DFT results

- otherwise H-covered Si(110), reaction SiHCl3(g) → SiHCl2* + Cl* (dissociative adsorption) at two top atoms that surface each other across a trough (bare Si and bare Si), 1.25 nm² cell: rev-vdW-DF2//r2SCAN+rVV10 (remark: not checked against measurements) adsorption energy before reaction (negative if bound) -0.31 eV, reaction energy (from the separated reactants to the product) -2.23 eV
- amorphous SiO2 with 4.1 Si-CH3 per nm², etch step (*O)3Si(CH3) + HF(g) → (*O)3SiF + CH4(g) (HF replacing CH3), at a site where one Si atom starts bonded to O at 1.62, O at 1.64, O at 1.67, C at 1.85 Å, 1.45 nm² cell: ωB97M-V//r2SCAN+rVV10 (remark: not checked against measurements; one patch of a glass that a learned potential made; one site of one small amorphous model) adsorption energy before reaction (negative if bound) -0.40 eV